First-principles data

F at the Σ9 (114)[1-10] symmetric tilt grain boundary in bcc W, one solute atom per 0.85 nm² by r2SCAN (remark: not checked against measurements) → surface segregation energy from a substitutional site in bulk W, solute at its most stable site on either fracture surface (negative if bound) -7.30 eV